Task: estimate the r2SCAN + T-matrix result for interstitial Zn in cubic BAs (F-43m) (charge +2) (remark: not checked against measurements).
Answer: phonon-scattering resonance frequency f<sub>res</sub> 3.6 THz

Q: What does r2SCAN+rVV10 give for the reaction Si-CH3 + HF → Si-F + CH4 of one molecule with one Si-CH3 bond in hydrogenated amorphous silicon carbon nitride (SiCN:H) with 39 at.% H (model composition Si<sub>36</sub>N<sub>22</sub>C<sub>28</sub>H<sub>54</sub>) (at one 1.87 Å bond picked for a low transition state, with the attacked Si bonded to 2 N and 2 C, and the leaving C to 3 H and 1 Si at angles of 110°, 111° and 113° to the bond) (remark: not checked against measurements; the glass is a bond-switching model)?
A: The reactant complex energy with respect to the isolated molecule and the empty glass is -0.77 eV.

Task: estimate the HSE06 result for Ti on B's site in BN (F-43m) (charge +1) (remark: from a small supercell, whose images affect the defect strongly).
Answer: direction-independent on-site spring constant k of titanium 40.5 eV/Å²

Q: What does r2SCAN+rVV10 + harmonic transition-state theory on rescaled r2SCAN geometries and vibrations give for O<sub>i</sub> diffusion in Ru (ruthenium metal) (P6<sub>3</sub>/mmc, no. 194) (in the fastest direction, along [001]) (remark: the same calculation in r2SCAN missed its lab check on diffusivities; reaching this path from the most stable site may cost more)?
A: The common logarithm of the diffusion constant in m² s⁻¹ at 100 °C is -21.9, the common logarithm of the diffusion constant in m² s⁻¹ at 400 °C is -15.0, the common logarithm of the diffusion constant in m² s⁻¹ at 800 °C is -11.8, the diffusion activation energy Q (from the slope of the Arrhenius plot at 400 °C) is 1.14 eV and the log10 of the diffusion pre-exponential factor D<sub>0</sub> (m²/s) at 400 °C is -6.5.

Task: estimate the rev-vdW-DF2 result for an ordered monolayer of the amine C18H39N (R-NH2 → RNH2*, R = octadecyl) on bare (100) surface of TiN (3.74 molecules per nm², 1 per cell).
Answer: number of gauche defects in the tails 0 per cell, average number of bonds between adsorbate and surface, N<sub>b</sub> 1 per molecule and N(molecule)–Ti(surface) bond length 2.34 Å

Q: What does rev-vdW-DF2//r2SCAN+rVV10 give for the etch step (*NH)2(*O)Si(OH) + HF(g) → (*NH)2SiF(OH) + *OH (HF breaking the Si-O back bond, with a neighbouring group of the surface as the proton's relay) on amorphous Si2N2O with 1.7 NH2, 3.4 OH and 3.4 NH per nm² (at the Si that starts bonded to O at 1.62, O at 1.66, N at 1.70 and N at 1.73 Å, whose 1.66 Å bond breaks, 1.18 nm² cell) (remark: not checked against measurements; its edge-sharing tetrahedra may be unusually reactive; one patch of a glass that a learned potential made; one site of one small amorphous model; the surface is metastable, as it has a lower form)?
A: The reaction energy from separated reactants to product is -0.45 eV.

Q: What does r²SCAN give for Mg-doped Al Σ5 (310)[001] symmetric tilt grain boundary (fcc) (one solute atom per 1.01 nm²) (remark: not checked against measurements)?
A: The ΔE<sub>seg</sub>,FS from substitutional bulk Al, minimum-energy site on either fracture surface, negative if bound is -0.39 eV.

Q: What does RPBE on rescaled rev-vdW-DF2 geometries give for O in place of one Ru atom 0.2 Å below the Ru/Si-terminated CsCl-type RuSi(110) surface (O relaxes off the site) (remark: the same calculation in rev-vdW-DF2 missed its lab check on pure metals)?
A: The energy to replace one ruthenium atom with oxygen, using gaseous H<sub>2</sub>O minus H<sub>2</sub> as the source and solid ruthenium as the sink is 1.25 eV and the solute segregation energy (zero at the corresponding site 4.2 Å deep, negative where this site is more stable) is -2.78 eV.

Task: estimate the r2SCAN+rVV10 result for tetragonal (P42/nmc) ZrO2 with Ga on 12.5% of the cation sites and F on 6.25% of the anion sites (stress-free, one quasi-random Zr28Ga4O60F4 cell).
Answer: effective coordination number (ECN) of Ga 4.3, mean bond distance of Ga to its bonded neighbours 1.905 Å, effective coordination number (ECN) of Zr 6.4, mean bond distance of Zr to its bonded neighbours 2.136 Å, effective coordination number (ECN) of O 3.1 and mean bond distance of O to its bonded neighbours 2.100 Å

Q: What does HSE06 on r2SCAN geometries give for an O atom (bonded to 3 In and 1 Ga; 3.15 Å from the defect) at interstitial H (charge +1; as a hydroxyl; nearest metals In at 2.7 Å, In at 2.7 Å, Ga at 2.9 Å, In at 3.6 Å and Ga at 4.0 Å) in InGaZnO<sub>4</sub> in a low-density amorphous state at 5.53 g/cm³ (remark: such values missed their lab check; a learned potential made the glass)?
A: The ¹⁷O C_Q is 2.94 MHz.

Q: What does PBEsol ΔSCF on r2SCAN+rVV10 geometries give for a C atom (in C6H6Mo; bonded to H, 2 C and Mo; one of 6 alike) of reacted Mo(C6H6)2 (split into C6H6Mo (on Mo and O) and C6H6 (with no bond to the surface)) on Mo(110)-(2×1)-O (θ = 1/2, 3-fold hollow sites) (coverage 0.89 per nm²) (remark: its lab check passed, but had no case like this; other products may be lower)?
A: The binding energy of the C 1s photoemission line (zero at the Fermi level, calibrated using one measured line) is 284.70 eV.

Q: What does r2SCAN+rVV10 give for a surface Hf atom (bonded to 6 O; 0.9 Å below the adsorbate-free surface's top heavy atom) beside reacted SiH4 (split into SiH3 (on Hf and O) and H (on Hf)) on bare monoclinic HfO2(001) (coverage 0.95 per nm²) (remark: the surface is metastable, as it has a lower form; other products may be lower)?
A: The min. Hf-O bond distance is 2.03 Å and the largest bonded Hf–O distance is 2.31 Å.

Task: estimate the DD-PBE0 result for the self-trapped-hole peroxide state (q = +2) in a-In-Ga-Zn-O with In:Ga:Zn = 2:3:1 (on atoms within a few Å of an O site at the top of the valence band, originally bonded to Ga at 1.89 Å, Zn at 2.12 Å, In at 2.24 Å, In at 2.33 Å, Fermi level at the conduction band minimum, against the perfect film) (remark: a learned potential made the glass; not checked against measurements, and a related check on crystals missed; one site in one model).
Answer: defect formation energy, q = +2 4.97 eV

Task: estimate the a mean-field microkinetic model on RPBE//rev-vdW-DF2 (worse than guessing on published processes) result for thermal ALD of Rh on Rh(111) from Rh(MeCp)(chd), then NH3, then H2 (doses: 10 Pa for 2 s then 100 Pa for 10 s then 100 Pa for 10 s, with 5 s purges, chd: 1,3-cyclohexadiene) (remark: this model missed its lab check; the model has no sink for the precursor's carbon, so any that stays limits growth; no growth of Rh; that may be false, as this functional puts deposition too far uphill).
Answer: net growth per cycle (GPC) of Rh at 100 °C 0.00 atoms/nm², net growth per cycle (GPC) of Rh at 200 °C 0.00 atoms/nm², net growth per cycle (GPC) of Rh at 300 °C 0.00 atoms/nm² and net growth per cycle (GPC) of Rh at 400 °C 0.00 atoms/nm²

Task: estimate the HISS result for interstitial zinc (Zn<sub>i</sub>) in zinc blende Si<sub>0.5</sub>Ge<sub>0.5</sub> (an ordered alloy, net spin 0 μB at charge +2 and 1 μB at charge +1) (remark: this method missed its lab check).
Answer: (2+/1+) double donor level above the valence band 0.33 eV and (2+/1+) double donor level below the conduction band 1.02 eV

Q: What does r2SCAN+rVV10 give for the reaction O-H* + Hf(NEtMe)4 → O-Hf(NEtMe)3* + HNEtMe (first ligand exchange) on hydroxylated monoclinic ZrO2(001), with 7.5 bridging OH per nm² (1.07 nm² cell) (remark: this method missed its lab check on barriers; crowded by its periodic images)?
A: The barrier height ΔE‡ referenced to the adsorbed reactant state is 0.07 eV, the transition state energy E<sub>TS</sub> referenced to the non-interacting reactants is -2.30 eV and the reverse barrier height measured from the adsorbed product state is 0.27 eV.

Q: What does r²SCAN give for an In atom (bonded to 5 O at 2.11 to 2.18 Å) in amorphous In-Ga-Zn oxide (In:Ga:Zn = 2:2:1) (defect-free, quenched sample 2) (remark: such values missed their lab check, which had only other elements; a learned potential made the glass)?
A: The ¹¹⁵In quadrupolar coupling constant C_Q is 132 MHz and the EFG tensor asymmetry is 0.79.

Q: What does harmonic transition-state theory on RPBE//rev-vdW-DF2 give for the reaction iPr-dad* → CH3CH(CH3)NCHCHNC(CH3)CH3* + H* on Ni/Si-terminated NiSi(111) (iPr-dad: 1,4-diisopropyl-1,4-diazabutadiene) (remark: the surface itself rearranges)?
A: The log10 k<sub>f</sub>(200 °C) in s⁻¹ is 1.0, the log10 k<sub>f</sub>(300 °C) in s⁻¹ is 3.1, the log10 k<sub>f</sub>(400 °C) in s⁻¹ is 4.7 and the log10 of the reverse rate constant in s⁻¹ at 300 °C, per site at unit coverages is 3.2.

Q: What does r²SCAN give for a vacancy of Si next to interstitial O in β-Si3N4 (P63/m) (charge -3, Cs symmetry, atom: the defect's O, with 1 N as neighbours) (remark: the defect has a further local mode, which wasn't calculated)?
A: The Einstein frequency along the stiffest axis (all other atoms fixed) is 799 1/cm, the second-highest vibrational wavenumber from the single-atom partial Hessian (all other atoms frozen) is 288 1/cm and the single-atom vibrational frequency in the softest direction with all other atoms frozen is 183 1/cm.

Task: estimate the binary-encounter-Bethe (BEB) theory on Hartree-Fock orbitals with an ωB97M-V threshold result for gaseous Ru(dmae) (name: (2-dimethylaminoethoxo)ruthenium) (remark: not checked against measurements; Hartree-Fock's electronic state may differ from DFT's; a ground state's spin is unsure).
Answer: total electron-impact ionization cross section at 50 eV 20.2 Å², total electron-impact ionization cross section at 70 eV 21.4 Å², total electron-impact ionization cross section at 100 eV 21.1 Å², total electron-impact ionization cross section at 200 eV 17.1 Å², total electron-impact ionization cross section at 500 eV 10.2 Å² and total electron-impact ionization cross section at 1000 eV 6.23 Å²

Task: estimate the r²SCAN result for an O atom (bonded to 1 In and 2 Zn; 2.94 Å from the defect) at interstitial H (charge +1; as a hydroxyl; nearest metals In at 2.6 Å, Zn at 2.6 Å, In at 2.7 Å, In at 2.9 Å and In at 3.0 Å) in amorphous indium zinc oxide with an atomic In:Zn ratio of 1:1 (remark: such values missed their lab check; a learned potential made the glass; includes a lasting rearrangement of the glass).
Answer: ¹⁷O C_Q 4.60 MHz and EFG tensor asymmetry 0.80

Task: estimate the ωB97M(2)//PBE0-D3(BJ) result for the gas-phase reaction TiCl3(NHMe) → TiCl3 + NHMe (remark: not checked against measurements).
Answer: bond dissociation enthalpy (BDE) at 298 K 325.2 kJ/mol

Task: estimate the r²SCAN result for an O atom (bonded to 3 Ga; 2.50 Å from the defect) at an O vacancy holding two H (charge 0; as two H on metals; the missing O was bonded to 3 Ga; nearest metals Ga at 1.6 Å, Ga at 2.0 Å, Ga at 2.1 Å, Ga at 3.5 Å and Ga at 3.5 Å) in amorphous gallium zinc oxide with an atomic Ga:Zn ratio of 5:1 (remark: such values missed their lab check; a learned potential made the glass).
Answer: ¹⁷O C_Q 5.52 MHz and EFG tensor asymmetry 0.17

Q: What does r2SCAN-D4/SMD//B3LYP-D4 give for In–O bond cleavage by HF in the indium silicate cluster model In(OH)<sub>2</sub>(H<sub>2</sub>O)-OSi(OH)<sub>3</sub> in aqueous solution (3 further explicit waters, etchant at 1 mol/L, a path on which the metal first binds the new group) (remark: this method missed its lab check; includes the metal's uptake of water; the metal may hold too few waters; forms with a further bridge, which can be much lower, were left out)?
A: The ΔG(separated reactants → product complex) at 25 °C is -44.9 kJ/mol.

Task: estimate the rev-vdW-DF2 result for SiClN(CH<sub>3</sub>)<sub>2</sub> adsorbed on RhSi(011) (MnP type, b < a < c setting) with Si termination.
Answer: net adsorbate charge (Bader partitioning of the electron density) 0.17 e, ΔΦ (after minus before adsorption) at one adsorbate per 1.58 nm² -0.51 eV and top harmonic vibrational frequency of the adsorbed species 3028 1/cm

Task: estimate the RPBE on r2SCAN geometries result for Ge migration by the vacancy mechanism in TiSi2 (Fddd) (on Si's site, paired with a vacancy of Si, axes a < b < c) (remark: the same calculation in r2SCAN missed its lab check).
Answer: diffusion activation energy at constant vacancy concentration 0.43 eV

Q: What does transition-state theory on optB88-vdW//r2SCAN+rVV10 give for bis(ethylcyclopentadienyl)ruthenium adsorbed on a full inhibitor layer of dichlorodimethylsilane (bound by SiMe2Cl2 + H* → SiC2H6Cl* + HCl; 2.8 per nm²) on a-SiO<sub>2</sub> with an OH site density of 4.1 sites/nm² (1.45 nm² cell, gas at 10 Pa) (remark: not checked against measurements; one patch of a glass that a learned potential made; the slab has a lower form; with estimated vibrations)?
A: The log₁₀ of the equilibrium fractional surface coverage of the undissociated molecule at 250 °C, reactions excluded is -7.1.

Task: estimate the RPBE on r2SCAN+rVV10 geometries result for one Pb atom on free-standing pristine monolayer 1T-HfSe2 (remark: not checked against measurements; may not be converged; assumes that the spin changes freely).
Answer: cross-layer diffusion barrier starting at the landing site 3.84 eV

Q: What does RPBE//rev-vdW-DF2 give for CCHCHCHCC/Cu(111) (remark: the same calculation in rev-vdW-DF2 missed its lab check)?
A: The formation energy (reference species: CH<sub>4</sub>(g), H<sub>2</sub>(g)) is 11.05 eV.

Task: estimate the rev-vdW-DF2//r2SCAN+rVV10 result for SiMe3(NMe2) adsorbed on bare rutile SnO2(110) (coverage 0.78 per nm², intact) (remark: not checked against measurements; depends on the slab's thickness; at best metastable, as a reacted form is lower in r2SCAN+rVV10).
Answer: E<sub>ads</sub> (negative for stable adsorption) -1.44 eV

Q: What does ωB97M-V//ωB97X-D3(BJ) give for the gas-phase oxidative addition Ir(C2H4)(acac) + H2O → IrH(C2H4)(acac)(OH) (acac: acetylacetonate)?
A: The ratio of the Eckart tunneling-corrected to the uncorrected rate constant for the highest TS at 100 °C is 1, the ratio of the Eckart tunneling-corrected to the uncorrected rate constant for the highest TS at 200 °C is 1, the ratio of the Eckart tunneling-corrected to the uncorrected rate constant for the highest TS at 300 °C is 1 and the ratio of the Eckart tunneling-corrected to the uncorrected rate constant for the highest TS at 400 °C is 1.

Q: What does r2SCAN-D4//ωB97X-D3(BJ) give for the gas-phase dissociative electron attachment e⁻ + MoO2(OiPr) → MoO(OiPr)⁻ + O (remark: not checked against measurements)?
A: The thermochemical threshold at 0 K is 5.85 eV.